First-principles data

Calculations on Cu₂ZnBr₂I₂ [P1] with GFN1-xTB (tight binding) (remark: without LO-TO splitting) yield a highest-frequency Γ mode without LO–TO splitting of 189 1/cm.
With PET-OMat-S (machine-learned potential), we obtain for ordered Rb₀.₅Li₀.₅AgSe [C2/m] (remark: without LO-TO splitting) a highest-frequency Γ mode without LO–TO splitting of 488 1/cm.